Q: What does PBEsol give for the (010) facet of Sc6Te2Se (C2/m) (7.6 Å film)?
A: The work function Φ is 3.21 eV.

Q: What does r2SCAN+rVV10 give for the (110) facet of AgNiSc2 (P4/mmm) (9.0 Å film)?
A: The work function Φ is 3.50 eV.

Task: estimate the r2SCAN result for the (100) facet of Cu3Ni8 (C2/m) (7.5 Å film).
Answer: work function Φ 4.65 eV

Q: What does r2SCAN give for the (10-10) surface of YCuZn (P-62m) (6.1 Å film)?
A: The work function Φ is 3.02 eV.

Q: What does optB88-vdW give for the (010) facet of Zn4Pd3Mg2 (C2/m) (3.9 Å film)?
A: The work function Φ is 3.01 eV.

Task: estimate the r2SCAN+rVV10 result for the (10-10) facet of AgSc6Te2 (P-62m) (20.2 Å film).
Answer: work function Φ 3.62 eV

Q: What does r2SCAN give for the (001) facet of CoGe (Pnma) (6.0 Å film)?
A: The work function Φ is 4.73 eV.

Q: What does optB88-vdW give for the (11-20) facet of TiHfN2 (P6_3/mmc) (7.7 Å film)?
A: The work function Φ is 3.65 eV.

Task: estimate the r2SCAN result for the (10-10) facet of Sc2GeS (R-3m) (4.3 Å film).
Answer: work function Φ 3.53 eV

Q: What does r2SCAN give for the (001) facet of Pd2CaSb (Pnma) (9.1 Å film)?
A: The work function Φ is 3.94 eV.

Task: estimate the LDA result for a 2D slab of Mo3WTaS10 (Cm) (2 layers).
Answer: work function Φ 6.06 eV

Task: estimate the PBEsol result for the (110) facet of NiY2P (Amm2) (8.3 Å film).
Answer: work function Φ 3.20 eV

Task: estimate the r2SCAN+rVV10 result for the (100) facet of Mo3Ti2 (C2/m) (6.3 Å film).
Answer: work function Φ 3.48 eV

Task: estimate the optB88-vdW result for the (110) facet of Ca8Sr4Ba (C2/m) (15.5 Å film).
Answer: work function Φ 2.67 eV

Q: What does HLE17 give for the (001) surface of MnPd4 (I4/m) (7.8 Å film) (remark: not the ground state)?
A: The work function Φ is 5.29 eV.

Q: What does r2SCAN give for the (10-10) surface of MgLaCu2 (P63/mmc) (4.0 Å film)?
A: The work function Φ is 2.86 eV.

Task: estimate the HSEsol result for the (0001) facet of Ga8InZn6 (R-3) (9.4 Å film).
Answer: work function Φ 4.14 eV

Q: What does HSE06 give for the (101) facet of Ga4Nb2Ti (I4/mmm) (12.6 Å film)?
A: The work function Φ is 4.50 eV.

Q: What does BLYP give for the (100) facet of Ti2HfC (Cmmm) (11.4 Å film)?
A: The work function Φ is 3.13 eV.

Task: estimate the PBEsol result for the (110) facet of CoB (Pnma) (7.8 Å film).
Answer: work function Φ 5.24 eV

Task: estimate the AM05 result for the (0001) surface of Ti3Nb2Al2 (R-3m) (13.3 Å film).
Answer: work function Φ 2.85 eV

Task: estimate the PBEsol result for the (001) surface of Li2AuSn2 (I41/amd) (19.6 Å film).
Answer: work function Φ 3.85 eV

Task: estimate the LDA result for the (010) facet of MoVAs4 (Cm) (6.5 Å film).
Answer: work function Φ 4.84 eV

Task: estimate the LDA result for a (110) slab of AlRu4Ta2Ti (about 9 Å thick, with Ag for the outermost Al).
Answer: work function Φ 4.73 eV